Calculated properties

rhombohedral BaTiO3 [R3m] / WC (remark: doubtful: it includes the strain energy of another functional's geometry) / E − E(Amm2): -0.24 meV/atom
HfZrSr₂O₆ [I4/m, No. 87] / DFT (PBEsol) / E − E(Amm2): -37.20 meV/atom
TiZrPb₂O₆ [R3m, No. 160] / DFT (r2SCAN) (remark: doubtful: it includes the strain energy of another functional's geometry) / E − E(Amm2): -5.23 meV/atom
TiHfSr₂O₆ [Fm3̄m, No. 225] / SevenNet-0 (machine-learned potential) / E − E(Amm2): -4.48 meV/atom
ZrPbO₃ [Pnma, No. 62] / LDA (VWN) (remark: doubtful: it includes the strain energy of another functional's geometry) / E − E(Amm2): -7.94 meV/atom
BaSrZr2O6 [Cmmm] / MACE-MPA-0+D3(BJ) (machine-learned potential) / E − E(Amm2): -5.68 meV/atom
SrZrO3 [R3m] / r2SCAN+rVV10 (remark: doubtful: it includes the strain energy of another functional's geometry) / E − E(Amm2): -0.07 meV/atom
SrTiO3 [P4mm] / DFT (PBEsol) / E − E(Amm2): 0.09 meV/atom